Q: What does LAK give for HfSnPt2S8 in C2/m (C2/m order with 33% unlike pairs) (remark: doubtful: it includes the strain energy of another functional's geometry)?
A: The energy per atom referenced to the C2/m-ordered phase with 67% unlike pairs is -30.27 meV atom⁻¹.